DFT results

* Ca4LuO(BO3)3 (lutetium calcium oxyborate) (space group Cm, monoclinic): r²SCAN (remark: signs depend on the cell's orientation) linear electrooptic coefficient r62 (electronic only) -0.75 pm/V, linear electrooptic coefficient r21 (electronic only) -0.75 pm/V, linear electrooptic coefficient r33 (electronic only) 0.24 pm/V, linear electrooptic coefficient r11 (electronic only) 0.32 pm/V, linear electrooptic coefficient r42 (electronic only) -0.46 pm/V, linear electrooptic coefficient r31 (electronic only) 0.33 pm/V
* CuTaO3 (space group Pnma), electrons: r2SCAN + spin-orbit coupling (remark: The undoped crystal's own electrons and holes change the coefficient by 10 μV/K or more up to 10¹⁹ per cm³ at 900 K, and the second set's often at heavier doping and lower temperature too. Those values hang on the gap, and on giving electrons and holes the same relaxation time. r2SCAN usually makes a gap too narrow. HSE06 gives these bands a gap of 2.03 eV) thermopower at 300 K for a doping level of 1e+18 cm⁻³ -559 uV/K, thermopower at 300 K for a doping level of 1e+19 cm⁻³ -369 uV/K, thermopower at 300 K for a doping level of 1e+20 cm⁻³ -217 uV/K, thermopower at 300 K for a doping level of 1e+21 cm⁻³ -87 uV/K
* Sr6Se5S (space group C2/m, monoclinic), p-type conduction: HSE06 + spin-orbit coupling peak relaxation-time-normalized power factor at 300 K 6.4 ×10¹⁰ W/(m K² s), peak relaxation-time-normalized power factor at 600 K 17 ×10¹⁰ W/(m K² s), peak relaxation-time-normalized power factor at 900 K 30 ×10¹⁰ W/(m K² s)
* MgGe2Se3 (space group Immm), holes: HSE06 + spin-orbit coupling thermopower at 300 K for a doping level of 1e+18 cm⁻³ 379 uV/K, thermopower at 300 K for a doping level of 1e+19 cm⁻³ 190 uV/K, thermopower at 300 K for a doping level of 1e+20 cm⁻³ 60 uV/K